Calculated properties

Task: estimate the HSE06 result for Mo-site Re (next to 8 W) in TaW3Mo4 [#47] (substitution level 1/16).
Answer: substitutional energy -0.3 eV

Task: estimate the r2SCAN result for Ge substituting for Si in CaAl2Si2 [P63/mmc] (1 in 12).
Answer: substitutional energy -0.3 eV

Q: What does optB88-vdW give for Ni substituting for Fe in Fe2AlB2 [Cmmm] (1 in 10) (remark: doubtful: it includes the strain energy of another functional's geometry)?
A: The substitutional energy is 0.5 eV.

Task: estimate the r2SCAN result for Se-site Te (site 2 of 7) in Hf2Zr2SSe7 [#156] (substitution level 1/28) (remark: doubtful: it includes the strain energy of another functional's geometry).
Answer: substitutional energy 0.8 eV

Q: What does PET-OMAD-S (machine-learned potential) give for Br-site Cl (4-fold site) in TlSnBr3 [#63] (substitution level 1/18)?
A: The substitutional energy is -0.2 eV.

Task: estimate the r2SCAN result for Mn-site Cu in MnAlF5 [#63] (substitution level 1/6).
Answer: substitutional energy 3.5 eV

Task: estimate the HSE06 result for K-site Rb in KIO3 [#161] (substitution level 1/6).
Answer: substitutional energy 0.0 eV

Q: What does PBEsol give for N-site As (site 2 of 3) in ScIn5N6 [#157] (substitution level 1/18)?
A: The substitutional energy is 1.5 eV.

Task: estimate the r2SCAN result for Ti-site Hf (site 4 of 5) in Ti5VC2N4 [#8] (substitution level 1/15) (remark: doubtful).
Answer: substitutional energy 0.1 eV

Q: What does rMS-RPBEl give for In-site Sn in Mg3Pd4In2 [#164] (substitution level 1/8) (remark: doubtful: it includes the strain energy of another functional's geometry)?
A: The substitutional energy is -0.2 eV.

Task: estimate the MACE-MPA-0+D3(BJ) (machine-learned potential) result for Ga-site Si (site 1 of 3) in InGa5P4As2 [#21] (substitution level 1/10).
Answer: substitutional energy 0.8 eV

Q: What does MACE-MPA-0 (machine-learned potential) give for vanadium-site Ti in A15 V3Pd [#223] (substitution level 1/24)?
A: The substitutional energy is -0.3 eV.

Q: What does r2SCAN give for P substituting for S in MgHgZn2S4 [I-42m] (1 in 16)?
A: The substitutional energy is 2.5 eV.

Q: What does SCAN give for Al-site Cu (site 2 of 2) in rhombohedral Al4C3 (substitution level 1/16) (remark: doubtful: it includes the strain energy of another functional's geometry)?
A: The substitutional energy is 3.3 eV.

Task: estimate the r2SCAN+D3(BJ) result for Ge substituting for Te in PtTe [R-3m] (1 in 14) (remark: doubtful).
Answer: substitutional energy 0.5 eV

Task: estimate the PET-OMat-S+D3(BJ) (machine-learned potential) result for S-site Te (site 4 of 6) in a sheet of Sb3AsS6 (substitution level 1/18).
Answer: substitutional energy 0.7 eV

Task: estimate the LDA result for Pb-site Sb in Y3PbC [#221] (substitution level 1/8) (remark: doubtful: it includes the strain energy of another functional's geometry).
Answer: substitutional energy -0.3 eV

Task: estimate the r2SCAN result for Ge substituting for Ga (site 4 of 9) in Ir2Ga9 [Pc] (1 in 36).
Answer: substitutional energy 0.4 eV

Q: What does r2SCAN give for C-site B in Ti2VCN2 [#107] (substitution level 1/5)?
A: The substitutional energy is 1.0 eV.

Task: estimate the r2SCAN+D3(BJ) result for Bi substituting for Se (site 2 of 2) in SeO2 [Pmc21] (1 in 8) (remark: doubtful: it includes the strain energy of another functional's geometry).
Answer: substitutional energy -0.2 eV

Task: estimate the PBEsol result for Sn-site Pd in Sr2SnO4 [#138] (substitution level 1/4).
Answer: substitutional energy 4.0 eV

Q: What does HSE06 give for N substituting for S (next to 1 Hg and 3 Zn) in HgZnSSe [Cm] (1 in 9)?
A: The substitutional energy is 4.0 eV.

Task: estimate the HSE06 result for Ga substituting for As in Pd4Cu3As [I4/mmm] (1 in 4).
Answer: substitutional energy -1.3 eV

Q: What does MACE-MPA-0 (machine-learned potential) give for Ti-site In in 1T-TiTe2 [#164] (substitution level 1/9) (remark: doubtful: it includes the strain energy of another functional's geometry)?
A: The substitutional energy is 2.3 eV.